r2SCAN+rVV10 gives HgBiSb (I4mm) a main component V_zz of the EFG tensor at Hg of -0.87 ×10²¹ V/m², a Hg quadrupolar asymmetry parameter η_Q of 0.00, a modulus of the mercury nuclear quadrupole coupling e²Qq/h of 8.11 MHz and a Hg NQR frequency ν_NQR (highest line) of 4.06 MHz. r2SCAN+rVV10 gives In(101) on LiF(001) (rock salt structure) an interfacial spacing d of 3.22 angstrom. r2SCAN with HSE06 band edges gives Cl on O's site in Li2GeO3 (Cmc21) (site 8b at 0.15 0.18 0.4, in the growth that favours it most) a formation energy with the Fermi level at midgap of 1.02 eV. DFT-HSE06 predicts that Hᵢ–Hᵢ in rhombohedral lanthanum aluminate has an association energy for Fermi energy at the conduction band edge (positive if bound) of -0.29 eV. r2SCAN with HSE06 band edges gives the W(Y) defect in yttrium oxytungstate (Y₂WO₆) (P2₁2₁2₁, No. 19) (4a site at (0.02, 0.1, 0.47)) a ZPL energy for hole capture by the +2 charge state of 3.39 eV, a lattice reorganization energy λ (h⁺ capture, initial q = +2) of 0.81 eV, an avg. phonon energy (h⁺ capture at q = +2) of 76 meV, a Huang–Rhys factor S (lower bound, hole capture, q = +2) of 10.6, a classical barrier height E_b for nonradiative h⁺ capture at q = +2 of 2.06 eV and an E_em (radiative h⁺ capture, initial charge +2) of 2.58 eV. r2SCAN+rVV10 with HSE06 band edges predicts that the F(O) defect in Ca₄Bi₂O (I4/mmm, No. 139) (in the growth limit that most favours this defect) (remark: further charges may be stable) has a defect formation energy ΔH_D,q (q = +1, E_F = E_V) of -0.89 eV and a defect formation energy ΔH_D,q (q = 0, E_F = E_V) of 0.53 eV. r2SCAN + SOC predicts that BaMnIrO₆ (P312, No. 149) has a magnetocrystalline anisotropy K of 23.2 MJ/m³ and a magnetic anisotropy energy (MAE) of 9.4 meV per magnetic atom. r2SCAN + SOC gives ScCo₂RhC (P4/mmm, No. 123) an orbital moment per Co atom (M ∥ c) of 0.038 μB. DFT-r2SCAN gives PtIn₃Ga₃Ge₂ (P6̄2m, No. 189) a main component V_zz of the EFG tensor at Pt of 5.00 ×10²¹ V/m² and a Pt quadrupolar asymmetry parameter η_Q of 0.00. DFT-r2SCAN gives LaPtGe (P6̄m2, No. 187) a main component V_zz of the EFG tensor at Pt of 41.7 ×10²¹ V/m² and a Pt quadrupolar asymmetry parameter η_Q of 0.00. r2SCAN+rVV10 predicts that β-W(100)/NiS(112̄0) has an interface separation energy of 3.53 J/m^2, a shortest interatomic distance across the interface of 2.34 angstrom and a Φ(W) − Φ(NiS) of -1.07 eV. HSE06 + SOC predicts that AlAs/In0.4375Al0.5625P on GaAs(110) has a conduction-band edge of In₀.₄₃₇₅Al₀.₅₆₂₅P above that of AlAs of 0.028 eV. DFT-r2SCAN gives recoil-free γ-ray resonance absorption by gold-197 in Pd₈Au₂Sn (C2/m, No. 12) an Au quadrupole splitting of 0.10 mm/s, a main component V_zz of the EFG tensor at Au of 0.86 ×10²¹ V/m² and an Au quadrupolar asymmetry parameter η_Q of 0.85. r2SCAN+rVV10 shifted to the HSE06 gap predicts that Na₃Ce₂AgSe₆ (C2/m, No. 12) has an α_direct at λ = 589 nm of 21 per μm. DFT-r2SCAN predicts that Cu₃PSe₃S (Cm, No. 8) has a hole-polaron mass m_pol of 0.48 m_0. r2SCAN+rVV10 predicts that Cu₃NbSe₄(100)/LaSF(001) has an interface separation energy of 0.69 J/m^2 and an interface dipole Δ of 0.28 eV.